Computed values

Ru(tmm)(CO)3 adsorbed on Ru(0001) precovered with 7.5 NH per nm², 1.59 nm² cell, tmm: trimethylenemethane / rev-vdW-DF2 (remark: this method missed its lab check on clean surfaces; an adsorbed state may be short-lived) / ΔΔE_ads vs. clean surface (positive = weaker binding): 0.75 eV
atomic H coadsorbed with Cp on Mo(110) (Cp preadsorbed at 1.7 per nm²), in-plane cell area 1.75 nm² / r²SCAN+rVV10//rev-vdW-DF2 (remark: the same calculation in rev-vdW-DF2 missed its lab check on clean surfaces; the clean surface's cell may differ in width) / ΔΔE_ads vs. clean surface (positive = weaker binding): 0.02 eV